First-principles data

Calculations on MgZnS2 (I-42d) with DFT-r2SCAN yield a density of 3.03 g/cm³, an energy above competing phases of 26 meV/atom and a cohesive energy of 3.58 eV/atom.